* the reaction CCO* → CO* + C* on Mo(321) precovered with 18.9 O per nm², 1.11 nm² cell: rev-vdW-DF2 (remark: this method missed its lab check on clean surfaces' barriers; the surface itself rearranges; the layer rearranges into a higher form than its reference, and a lower one may exist; an adsorbed state may be short-lived; the layer has a lower arrangement that the search missed; counts from the reactant's rearranged layer; may include a further rebuilding of the surface) activation barrier for the back reaction starting from separately adsorbed products 3.87 eV